{"compound": "1T-silicon ditelluride", "space_group": "P3̄m1", "method": "HSE06+D3(BJ)", "electronic DOS in a window of about ±0.4 eV centered on the Fermi energy [states/eV per atom]": 0.290}
{"compound": "AlIn₂Sb₃", "space_group": "P1", "method": "HSE03", "electronic DOS in a window of about ±0.4 eV centered on the Fermi energy [states/eV per atom]": 0.350}
{"compound": "GeSi3C3Sn", "space_group": "Pm", "method": "DFT-PBEsol", "electronic DOS in a window of about ±0.4 eV centered on the Fermi energy [states/eV per atom]": 0.127}
{"compound": "MgZrCo4", "space_group": "F-43m", "system": "Al substituting for Mg, 1 in 4", "method": "r2SCAN+rVV10", "electronic DOS in a window of about ±0.4 eV centered on the Fermi energy [states/eV per atom]": 0.895, "spin polarization near the Fermi level [%]": -49.14, "maximum site-projected spin moment [Bohr magnetons]": 1.663}
{"compound": "Zn₂Cu₂PdTi₂", "space_group": "R3̄m", "system": "Pd_Zn[0] center, supercell of 28 atoms", "method": "DFT-PBEsol", "remark": "doubtful: the cell isn't fully relaxed", "electronic DOS in a window of about ±0.4 eV centered on the Fermi energy [states/eV per atom]": 0.642, "spin polarization near the Fermi level [%]": 0.80, "total magnetic moment per cell [Bohr magnetons]": 2.176, "maximum site-projected spin moment [Bohr magnetons]": 0.489}
{"compound": "SnGe₄Si", "space_group": "P1", "method": "SCAN", "electronic DOS in a window of about ±0.4 eV centered on the Fermi energy [states/eV per atom]": 0.041}
{"compound": "La₂AsSe", "space_group": "I4₁/amd", "system": "V_La[0] center, supercell of 32 atoms", "method": "DFT-HSE06", "electronic DOS in a window of about ±0.4 eV centered on the Fermi energy [states/eV per atom]": 0.257}
{"compound": "Al₆Ga₂Sr", "space_group": "P4/mmm", "system": "V_Al[0] center (site 3 of 3), supercell of 36 atoms", "method": "DFT-PBEsol", "remark": "doubtful", "electronic DOS in a window of about ±0.4 eV centered on the Fermi energy [states/eV per atom]": 0.403}
{"compound": "Mo₉WGe₆", "space_group": "C2", "method": "DFT-HSE06", "electronic DOS in a window of about ±0.4 eV centered on the Fermi energy [states/eV per atom]": 0.487}
{"compound": "CoZr₂Ge₂", "space_group": "C2/m", "system": "Hf_Zr center (15-fold site), 8.33% Hf-doped", "method": "HISS", "electronic DOS in a window of about ±0.4 eV centered on the Fermi energy [states/eV per atom]": 0.377}
{"compound": "ZnIrNb", "space_group": "P6̄2m", "system": "Li_Zn center, 1/9 substitution", "method": "DFT-PBEsol", "electronic DOS in a window of about ±0.4 eV centered on the Fermi energy [states/eV per atom]": 0.691}
{"compound": "D022 MoNi3", "space_group": "I4/mmm", "system": "neutral Ni vacancy (site 1 of 2), 36-atom cell", "method": "DFT-HSE06", "electronic DOS in a window of about ±0.4 eV centered on the Fermi energy [states/eV per atom]": 0.524}